Simulation summary

RPBE//rev-vdW-DF2 run on IrO* + * → Ir* + O* on Ir(100), with * a surface site (remark: this method puts whole depositions too far uphill) finished: reaction energy with each species adsorbed separately = 1.16 eV